Task: estimate the DFT (PBEsol) result for Au6Ag2Ge (010) (space group Cmmm) (film thickness 7.0 Å).
Answer: average DOS within approximately ±0.2 eV of the Fermi level 0.380 states/eV per atom

Q: What does r2SCAN meta-GGA give for Hf4GaGeC2 (11-20) (space group P-6m2) (film thickness 8.2 Å)?
A: The average DOS within approximately ±0.2 eV of the Fermi level is 0.581 states/eV per atom.

Q: What does mBEEF give for TiTaMo2 (110) (space group P4mm) (film thickness 4.4 Å)?
A: The average DOS within approximately ±0.2 eV of the Fermi level is 1.535 states/eV per atom.

Task: estimate the GAM result for Co2PtPd (100) (space group P4/nmm) (film thickness 4.0 Å).
Answer: average DOS within approximately ±0.2 eV of the Fermi level 1.292 states/eV per atom, spin polarization near the Fermi level -74.39 % and highest spin magnetic moment among all atomic sites 2.186 Bohr magnetons

Task: estimate the MVS result for La5CoAu2 (010) (space group Pbam) (film thickness 18.6 Å).
Answer: average DOS within approximately ±0.2 eV of the Fermi level 1.008 states/eV per atom

Q: What does HSE06 hybrid DFT give for half-Heusler MgPdSb (space group F-43m)?
A: The average DOS within approximately ±0.2 eV of the Fermi level is 0.354 states/eV per atom and the Fermi-surface average of vF is 9.501 10⁵ m/s.

Task: estimate the r2SCAN+D3(BJ) result for MgAgZn2 (100) (space group I-4m2) (film thickness 4.1 Å) (remark: doubtful).
Answer: average DOS within approximately ±0.2 eV of the Fermi level 0.299 states/eV per atom

Task: estimate the DFT (PBEsol) result for MnRh3Pt (010) (space group P21/m) (film thickness 7.6 Å) (remark: not the ground state).
Answer: average DOS within approximately ±0.2 eV of the Fermi level 1.414 states/eV per atom, spin polarization near the Fermi level 15.14 % and highest spin magnetic moment among all atomic sites 3.816 Bohr magnetons

Q: What does DFT (PBEsol) give for LaNiO3 (11-20) (space group R-3c) (film thickness 10.8 Å)?
A: The average DOS within approximately ±0.2 eV of the Fermi level is 0.436 states/eV per atom.

Task: estimate the HISS result for Mn2FeB2 (101) (space group P4/mbm) (film thickness 5.1 Å).
Answer: average DOS within approximately ±0.2 eV of the Fermi level 0.180 states/eV per atom, spin polarization near the Fermi level 67.67 % and highest spin magnetic moment among all atomic sites 3.810 Bohr magnetons

Task: estimate the WC result for Ca2Pd6Sn (0001) (space group P-3m1) (film thickness 11.9 Å).
Answer: average DOS within approximately ±0.2 eV of the Fermi level 0.307 states/eV per atom

Q: What does r2SCAN meta-GGA give for a (100) film of SrScIn (about 7 Å thick (on the ordered crystal's own axes), with Al for the outermost In)?
A: The average DOS within approximately ±0.2 eV of the Fermi level is 0.914 states/eV per atom.

Task: estimate the DFT (PBEsol) result for a film with its surfaces parallel to the (0001) planes of Mg4IrCu2 (about 14 Å thick, orientation given in the ordered crystal's axes, with aluminum in place of the outermost magnesium).
Answer: average DOS within approximately ±0.2 eV of the Fermi level 0.462 states/eV per atom

Task: estimate the vdW-DF2 result for CaMgCu (100) (space group Pbcm) (film thickness 17.1 Å).
Answer: average DOS within approximately ±0.2 eV of the Fermi level 0.592 states/eV per atom

Q: What does HSE06 hybrid DFT give for ordered Ta0.5Nb0.5C (11-20) (space group R3m) (film thickness 6.2 Å)?
A: The average DOS within approximately ±0.2 eV of the Fermi level is 0.277 states/eV per atom.

Task: estimate the r2SCAN meta-GGA result for Ir3Zn (100) (space group Imm2) (film thickness 5.4 Å).
Answer: average DOS within approximately ±0.2 eV of the Fermi level 1.045 states/eV per atom